* orthorhombic NiSi (space group Pnma), randomly distributed C interstitials, 3.1 for every 100 sites of the host lattice, starting from the site picked by a density functional theory search: DFT (PBEsol) (remark: the interstitials may not be on their most stable site) closest C···C contact 3.00 Å, minimum C–Ni nearest-neighbor distance 1.90 Å, minimum C–Si nearest-neighbor distance 1.81 Å, closest Ni···Ni contact 2.54 Å, minimum Ni–Si nearest-neighbor distance 2.16 Å, closest Si···Si contact 2.50 Å
* tetragonal WSi2 (space group I4/mmm), randomly distributed C interstitials, 3.2 defects per 100 lattice sites: DFT (PBEsol) (remark: the interstitials may not be on their most stable site) closest C···C contact 2.71 Å, minimum C–W nearest-neighbor distance 2.02 Å, minimum C–Si nearest-neighbor distance 1.82 Å, closest W···W contact 3.07 Å, minimum W–Si nearest-neighbor distance 2.44 Å, closest Si···Si contact 2.46 Å